Computed values

Formula	Space group	Case	Method	Remark	Result
H2O2-mediated oxidation of the Ge–Ge bond of Ge(GeH3)(SiH3)(OH)-GeH3 (a molecular model of SiGe) in water	-	+3 explicit H2O, 1 M etchant, 1-step oxidation	LC-ωPBE-D3(BJ)/SMD//B3LYP-D4	this method missed its lab check; a lower path may exist; ωB97M-V's barriers for Ge and SiGe are far above those from measured etch rates	activation free energy at 25 °C (largest rise from the reactants or any earlier minimum) 172.5 kJ/mol; per-bond log10 TST rate (rate in s⁻¹) for 1 M etchant at T = 25 °C -17.4
an O vacancy with added S near the interface of amorphous SiO2 on amorphous InGaZnO4 (model 2)	-	0.4 Å into the amorphous SiO2 from interface 1	TASK	one site in one model; a metastable level in HSE06; the defect moves or rebonds away from this site; includes a wider rearrangement of the stack; the same calculation in HSE06 missed its lab check	Fermi level above the amorphous InGaZnO4 VBM at which charge states +2 and +1 have equal formation energy 0.73 eV
MgZn3Se4	P-43m	Rh on Zn's site, an ordered alloy	DD-RSH-CAM	-	dNN(Rh–Se) at q = -1 2.52 Å; off-centre displacement of the Rh atom at charge -1 0.29 Å
atomic Cl adsorbed on Al/Ir-terminated IrAl(110) precovered with 7.8 Cl per nm²	-	A = 1.02 nm²	rev-vdW-DF2	the layer rearranges into a higher form than its reference, and a lower one may exist	net QTAIM charge on the adsorbate -0.77 e; work function shift upon adsorption 0.57 eV; wavenumber of the stiffest harmonic adsorbate mode 305 1/cm
amorphous InGaZn4O7 capped with amorphous HfO2	-	Zn atom (bonded to 3 O at 1.95 to 2.10 Å and 2 F at 2.07 to 2.17 Å; bonded to the added F; 1.1 Å into the amorphous InGaZn4O7 from the interface) at an O vacancy with added 2 F (charge 0; 1.3 Å into the amorphous InGaZn4O7 from the interface) in a stack	PBEsol ΔSCF on HSE06 geometries	atoms' shifts narrowly missed their lab check; one small model of the interface	Zn 2p CLS vs. mean BE inside defect-free a-InGaZn4O7 0.29 eV; Zn 2p core-level shift in the initial-state approximation, relative to the average for atoms inside the amorphous InGaZn4O7 in the absence of the defect -0.01 eV; final-state relaxation component of the zinc 2p photoemission shift from the average line inside the amorphous InGaZn4O7 before the defect is introduced 0.30 eV
GaN(10-10) surface, no adsorbates or surface termination groups	-	reaction H2 → H* + H* (dissociative adsorption), surface supercell of 0.99 nm²	HSE06-D3(BJ)//r²SCAN+rVV10	r2SCAN+rVV10 missed its lab check on barriers	transition-state energy relative to the adsorbed state 0.11 eV; apparent activation energy (TS relative to the separated reactants) -0.08 eV; reverse barrier 1.44 eV; overall energy barrier (largest rise from any state to a later one) 0.11 eV
Hf substituting for one Si atom at a depth of 2.8 Å in Si/Ti-terminated C54-TiSi2(131)	-	unit cell with a < b < c	rev-vdW-DF2	this method missed its lab check on pure metals	ΔE_sub (Hf from Hf(s), Si to Si(s)) 1.03 eV; segregation energy ΔE_seg referenced to a like site 4.6 Å beneath the surface (negative values favour this site) -0.16 eV
ordered Hf0.5Zr0.5O2	Pc, No. 7	yttrium at the zirconium position neighboring fluorine at the oxygen position, polar orthorhombic phase, alternating Hf/Zr (001) layers, charge state +1, S = 1/2, O site coordinated by 1 Hf and 2 Zr (average distance 2.11 Å), approximately C1 symmetry	HSE	a lower, rearranged state exists	total spin-up minus spin-down population of the F atoms 0.00 electrons; total spin-up minus spin-down population of the Hf atoms -0.03 electrons; total spin-up minus spin-down population of the O atoms 1.04 electrons; total spin-up minus spin-down population of the Y atoms 0.00 electrons; total spin-up minus spin-down population of the Zr atoms -0.01 electrons
second transition state in the aqueous cleavage of the Si-C bond of Si(OH)2F-CH3 (a cluster model of a low-k organosilicate) by water (helped by ethylenediamine)	-	3 further explicit waters, etchant at 1 mol/L, associative path; at this point: Si-C breaks and 2 H transfers	B3LYP-D4/C-PCM	-	Si(central)–C(leaving) bond length 2.640 Å; unsigned wavenumber of the imaginary mode 936 1/cm
the product complex of the gas-phase protolysis SiF2(NH2)2 + NH3 → SiF(NH2)3 + HF	-	singlet	r²SCAN-D4//ωB97X-D3(BJ)	not checked against measurements	relative enthalpy ΔH at 298 K (isolated reactants taken as zero) 44.5 kJ/mol
a 5-atom Bi cluster on β-Si3N4(10-10) with 4.5 NH2 and 4.5 NH per nm²	-	lowest form found, unreacted with the surface	GGA-PBEsol	the same calculation in r2SCAN+rVV10 missed its lab check	energy gain per atom on clustering of isolated adatoms (positive if clustering is favorable) 2.17 eV; energy to remove one atom from the cluster as an isolated adatom 1.53 eV; average binding energy per atom of the supported cluster, free-atom reference (positive = bound) 2.32 eV; binding energy relative to separate adsorbed clusters of 3 and 2 atoms (positive if bound) 1.58 eV
CO adsorbed on the clean ZrN(100) surface	-	adsorbed without dissociation, 0.73/nm²	r²SCAN+rVV10	the program warned about an electronic state	shortest C(adsorbate)-Zr(surface) bond length 2.24 Å; shortest O(adsorbate)-Zr(surface) bond length 2.40 Å; maximum change in C–O bond length upon adsorption 0.078 Å
B4 zinc oxide	-	iridium at the zinc position, charge +2, spin 1/2, about Cs symmetry, nucleus: O with 3 Zn at 2.01 to 2.03 Å and 1 Ir at 2.07 Å, 2.07 Å from the atom with the most spin	HSE	sensitive to the k-mesh	¹⁷O nuclear quadrupole coupling e²Qq/h -4.53 MHz; electric field gradient asymmetry parameter 0.04; N↑ − N↓ in the atom's Voronoi cell 0.010 electrons; integrated p spin density inside the atomic PAW sphere 0.004 electrons
hydroxylated hexagonal La2O3(0001), with 10.0 OH per nm²	-	Cl atom (in CH3AlCl; bonded to Al, and to La of the surface; accepting 2 H bonds from O) of the adsorbed product of the step O-H* + AlMe2Cl → O-AlMeCl* + CH4, coverage 0.83 per nm²	r²SCAN ΔSCF on r²SCAN+rVV10 geometries	not checked against measurements; one of several forms of this termination; the surface is metastable, as it has a lower form; the product may have lower forms; a little less sure, as it converged slowly	Cl 2p3/2 core-level shift vs. gas-phase dimethylaluminum chloride (Cl bonded to Al) -2.38 eV; final-state (screening) part of the Cl 2p3/2 shift (relative to Cl bonded to Al in gaseous AlMe2Cl) -1.25 eV
gaseous SnFCl3	-	name: trichlorofluorotin	binary-encounter-Bethe (BEB) theory on G0W0 levels//ωB97X-D3(BJ)	not checked against measurements	total electron impact ionisation cross-section at 200 eV 10.5 Å²; total electron impact ionisation cross-section at 500 eV 6.15 Å²; total electron impact ionisation cross-section at 1000 eV 3.72 Å²
reactant complex of the gas-phase ligand exchange W((CH3)3CN)2(N(CH3)2)2 + BH3 → WH((CH3)3CN)2(N(CH3)2) + BH2N(CH3)2	-	S = 0	PBE0-D3(BJ)//ωB97X-D3(BJ)	not checked against measurements	relative enthalpy ΔH at 298 K (isolated reactants taken as zero) -177.5 kJ/mol